SrZrNi<sub>2</sub>Ga<sub>2</sub> (space group #44), pressure: 0.5 GPa
functional: PET-OMat-S (machine-learned potential)
mean atomic volume: 19.0 A^3/atom